Calculated properties

KNaHfO3 in C2/c, #15 | r2SCAN | enthalpy of formation -2.74 eV atom⁻¹